Crystal	Space group	Case	Functional	Calculated smallest direct gap [eV]
TiSi3C4	P3m1, No. 156	+0.8% strain applied along the [1-100] axis	TASK	1.961